Computed values

| crystal | case | functional | remark | ¹⁷O quadrupole coupling C_Q (eQV_zz/h) [MHz] | quadrupolar asymmetry parameter η_Q |
|---|---|---|---|---|---|
| a-InGaZnO4 | O atom (neighbours Ga at 1.82 Å (which has 4 O), Zn at 1.92 Å (4 O), Zn at 2.01 Å (4 O); 3.04 Å from the defect) at an O vacancy holding two H (charge 0; as two H on metals; the missing O was bonded to 1 Ga and 3 Zn; nearest metals Zn at 1.7 Å, Zn at 1.9 Å, Zn at 2.5 Å, Ga at 3.1 Å and In at 3.4 Å) | HSE06 on r2SCAN geometries | such values missed their lab check; a learned potential made the glass | 4.97 | 0.83 |